Calculated properties

## Mo2CF2 (P-3m1)
r2SCAN+rVV10 results
density: 6.79 g cm⁻³
atomization energy per atom: 5.53 eV atom⁻¹

## RbAlSiS₄ (I4̄, #82)
G0W0@r2SCAN results
minimum direct G0W0 band gap (r2SCAN starting point): 5.88 eV
smallest vertical gap minus band gap by single-shot GW on r2SCAN orbitals: 0.00 eV

## LiAlS2 (R-3m)
hybrid DFT (HSE06) results
calculated direct gap Eg^dir: 4.08 eV

## Mg₂MnO₃ (Cmc2₁, #36)
r2SCAN+U results
net magnetic moment μ: 0.00 μ_B/atom

## Cs₂BeSiO₄ (C2, #5)
r2SCAN+rVV10, from the elastic constants results
polycrystalline longitudinal sound velocity: 3.90 km s⁻¹
shear-wave speed in the polycrystal: 1.97 km s⁻¹
Debye characteristic temperature from elastic data: 228 K

## Rb₂AuRhBr₆ (Fm3̄m, #225)
hybrid DFT (HSE06) results
calculated band gap: 0.44 eV

## Rb₂Sr₄PbBi₂ (P3̄m1, #164)
DFT (r2SCAN) results
net magnetic moment μ: 0.00 μ_B/atom

## Na₅LiO₃ (P2/c, #13)
DFT (PBE) results
cell volume per atom: 14.1 Å³ per atom

## AgHg4O4Cl (C2/c)
r2SCAN+rVV10 results
calculated band gap: 1.34 eV

## barium zirconium borate (BaZr(BO₃)₂) (R3̄, #148)
r2SCAN+rVV10 results
calculated band gap: 4.86 eV

## manganite (manganese oxyhydroxide)
DFT (PBE) results
density: 4.19 g cm⁻³
ΔE vs. competing phases: 7 meV per atom
atomization energy per atom: 4.52 eV atom⁻¹
lab value: density 4.3 g/cm³ (manganite, specific gravity)

## hexavanadium tridecaoxide (V₆O₁₃) (Fmmm, #69)
PBEsol+DMFT at 600 K, paramagnetic results
m*/m_DFT from DMFT: 1.8
Sommerfeld parameter γ per f.u. in dynamical mean-field theory (DMFT): 63.6 mJ/(mol K²)
max. local √⟨m_z²⟩ (DMFT): 1.54 μB
DMFT long-time local moment along one axis in the paramagnetic state, maximum over sites: 0.5 μB
energy gap from paramagnetic DMFT: 0.0 eV
lab value: V6O13 (phase not stated): band gap 0.12 eV (100 K, insulating phase, approximate, angle-integrated photoemission gap, soft X-ray photoemission)